crystal	symmetry	method	remark	result
Sr3STe2	I4/mmm	MVS	-	directionally averaged hole effective mass (harmonic mean) 0.433 m_0
Cu2GeSTeSe	P21	r2SCAN	doubtful: the gap is so narrow that the bands may be inverted	directionally averaged hole effective mass (harmonic mean) 0.686 m_0
NbOIBr	P1	PBEsol	doubtful	directionally averaged hole effective mass (harmonic mean) 5.308 m_0
Sc4GaN5	Immm	r2SCAN	-	directionally averaged hole effective mass (harmonic mean) 0.425 m_0
CdInGaSnAs4	I-4	HISS	-	directionally averaged hole effective mass (harmonic mean) 0.115 m_0; mixing energy relative to CdIn2SnAs4 and CdGa2SnAs4 in the I-42m structure -2.380 meV/atom
Cu2ZnSiSe2Te2	C2	mBEEF	-	directionally averaged hole effective mass (harmonic mean) 0.285 m_0
BeMg2CdTe4	Cm	r2SCAN	-	directionally averaged hole effective mass (harmonic mean) 0.382 m_0; max. Γ phonon freq. (computed cell) 423.3 cm^-1; mixing energy relative to BeCd3Te4 and BeMg3Te4 in the Cm structure 2.130 meV/atom
SrYInSnO6	R3	r2SCAN+D3(BJ)-ATM	doubtful	directionally averaged hole effective mass (harmonic mean) 2.584 m_0
Fr2KYCl6	Fm-3m	PBEsol	doubtful	directionally averaged hole effective mass (harmonic mean) 2.322 m_0
Ba2CaS3	Immm	PBEsol	-	directionally averaged hole effective mass (harmonic mean) 0.552 m_0; G_VRH 28.45 GPa; Hill-averaged Young's modulus 71.57 GPa; νH 0.258; vL (polycrystal) 4.684 km/s
distrontium germanide	Fm-3m	PBEsol	doubtful: the gap is so narrow that the bands may be inverted	directionally averaged hole effective mass (harmonic mean) 0.485 m_0
Ba2TlSbO6	I4/m	HLE17	doubtful	directionally averaged hole effective mass (harmonic mean) 1.715 m_0